Calculated properties

Calculations on a defect pair of a zinc antisite on the gallium site and a zinc antisite on the gallium site (ZnGa–ZnGa) in InGaZnO₄ (space group No. 10) (Ga and Zn ordered in rows, charge 0, spin 1, about C2h symmetry, nucleus: In with 6 O at 2.15 to 2.21 Å, 4.62 Å from the atom with the most spin, mean of 4 alike) with r2SCAN on HSE06 geometries yield a C_Q(¹¹⁵In) of 149 MHz and an atomic spin population (Voronoi partitioning) of 0.000 electrons.
Calculations on the reaction Ti-O + H2O → Ti-OH + H-O of one molecule with one Ti-O bond in vitreous TiO₂ (at one 1.77 Å bond picked as typical, with the attacked Ti bonded to 6 O, and the leaving O to 2 Ti at an angle of 155° to the bond, with the molecule beside it, before it reacts) with r2SCAN+rVV10 (remark: a learned potential made the glass; other bonds change too) yield a net atomic charge on the attacked Ti (Bader) of 2.28 e, a Bader effective charge of the departing O atom of -1.17 e, a Bader charge of the oxygen from the molecule of -1.27 e and a net Bader charge on the transferring H of 0.64 e.
With PBE0-D3(BJ)//ωB97X-D3(BJ), we obtain for gaseous Ti(NEt2)⁺ (triplet, rearranged, cation of: (diethylamido)titanium) (remark: the singlet is spin-contaminated, so the true gap is probably about twice this) a singlet–triplet electronic energy gap (E_S − E_T) of 0.39 eV.
Calculations on the dissociation of adsorbed CH₃NH₂ into adsorbed CH₃NH and H on the Hf/N-terminated HfN(100) surface with optB88-vdW//rev-vdW-DF2 (remark: not checked against measurements; the program warned about an electronic state) yield a ΔE_rxn (species adsorbed separately) of -0.50 eV.
Calculations on Cl on O's site in amorphous In-Ga oxide (In:Ga = 3:1) (at an O site originally bonded to Ga at 1.97 Å, In at 2.12 Å, In at 2.19 Å, In at 2.32 Å, Fermi level at the conduction band minimum, against ½Cl2 and ½O2) with HSE06 (remark: a learned potential made the glass; not checked against measurements; one site in one model) yield an E_f (q = +1) of 1.83 eV.
Calculations on a defect pair of an oxygen dopant on a nitrogen site and a magnesium dopant on a silicon site (ON–MgSi) in β-Si₃N₄ (charge -1, on the N site with 3 Si at 1.73 Å) with r²SCAN yield a mean Bader charge per atom for 2 Si atoms lying 3.1 Å from the defect center of 3.09 e, a mean Bader charge per atom for 2 N atoms lying 3.4 Å from the defect center of -2.32 e, a Bader partial charge q on one silicon atom lying 3.5 Å from the defect center of 3.09 e, a Bader partial charge q on one nitrogen atom lying 3.6 Å from the defect center of -2.32 e and a mean Bader charge per atom for 2 Si atoms lying 3.7 Å from the defect center of 3.08 e.
With r2SCAN ΔSCF on r2SCAN+rVV10 geometries, we obtain for a C atom (in C4H10N; bonded to 2 H, N and C; one of 2 alike) of reacted SiH3(NEt2) (split into SiH3 (on Si) and C4H10N (on Si)) on unpassivated silicon (100) in the p(2×2) tilted-dimer structure (coverage 0.85 per nm²) (remark: not checked against measurements; other products may be lower) a core-level C 1s binding-energy shift (relative to C bonded to 2 H, N and C in gaseous SiH3(NEt2)) of -0.82 eV, an initial-state part of the C 1s shift (relative to C bonded to 2 H, N and C in gaseous SiH3(NEt2)) of 0.81 eV and a final-state (screening) part of the C 1s shift (relative to C bonded to 2 H, N and C in gaseous SiH3(NEt2)) of -1.63 eV.
With r2SCAN+rVV10, we obtain for a single adatom of Mo on W(110) with one quarter of its top-layer sites taken by Ru (remark: the added element's arrangement is assumed) a nearest-neighbour distance to Ru at the preferred adsorption site of 2.36 Å, a height above the topmost atom of the clean surface at the most stable adsorption site of 1.62 Å, a net Bader charge at the lowest-energy adsorption site of 0.05 e and an absolute value of the Hirshfeld-projected spin moment on the adatom, most stable site of 0.00 μB.
Calculations on the gas-phase DI channel e⁻ + MoO₂Cl₂(AsH₃) → 2e⁻ + MoO₂Cl(AsH₃)⁺ + Cl with PBE0-D3(BJ)//ωB97X-D3(BJ) (remark: not checked against measurements) yield a thermochemical threshold at 0 K of 10.93 eV.
Calculations on the RuO₂ + OH dissociation channel of the isolated RuO₂(OH) molecule with ωB97M-V//ωB97X-D3(BJ) (remark: not checked against measurements) yield a BDE at 0 K of 3.01 eV.
Calculations on SiMe3Cl adsorbed on bare cubic TaN(100), distorted (coverage 0.65 per nm², intact) with r2SCAN+rVV10 (remark: this method missed its lab check; the thin slab distorts; the surface is metastable, as it has a lower form; at best metastable, as a reacted form is lower in r2SCAN+rVV10) yield an adsorption energy, defined as E(adsorbate/surface) − E(surface) − E(free adsorbate) of -0.83 eV.
With r2SCAN-D4//ωB97X-D3(BJ), we obtain for the gas-phase dissociative ionization e⁻ + Mo(cod)(CO)2 → Mo(CO)2⁺ + cod + 2 e⁻ (cod: 1,5-cyclooctadiene) (remark: not checked against measurements) a thermochemical threshold at 0 K of 10.29 eV.
Calculations on AlN(0001), with NH2 on three in four of the top Al atoms and NH3 on the rest, after adsorbing 6.0 HF per nm² (1.00 nm² cell) with r2SCAN+rVV10 (remark: the polar slab has an unscreened field) yield a q_Al from Bader analysis before modification, averaged over surface Al that will bond to 1 added F of 2.50 e, a mean Bader charge of surface Al bonded to 1 added F, after modification of 2.53 e, a d_bb(Al–N), mean over intact back bonds, before modification, surface Al bonded to 1 added F of 1.893 Å and a d_bb(Al–N), mean over intact back bonds, after modification, surface Al bonded to 1 added F of 1.884 Å.
Calculations on the reaction H* + H* → H2(g) (recombinative desorption) at two top atoms that surface each other across a trough (Ge-H and Ge-H) on H-covered Ge(110) (1.36 nm² cell) with HSE06-D3(BJ)//r2SCAN+rVV10 (remark: not checked against measurements) yield a reaction energy to the separated products of 1.74 eV, a reaction energy with products still adsorbed of 1.69 eV and an energy of desorption of the gaseous product of 0.05 eV.
With r2SCAN+rVV10, we obtain for MoCl5 adsorbed on a full inhibitor layer of (dimethylamino)trimethylsilane (bound by SiMe3(NMe2) → SiC3H9* + C2H6N*; 1.3 per nm²) on clean (001) surface of C54-TiSi₂ (1.57 nm² cell) (remark: not checked against measurements; includes a rearrangement of the surface; the slab has a lower form) an E_ads of the molecule (negative = bound) of -6.83 eV.
With ωB97M-V//ωB97X-D3(BJ), we obtain for gaseous SnH3F (name: fluorotrihydridotin) an energy change on relaxation and rearrangement of the cation after vertical ionization of -2.95 eV.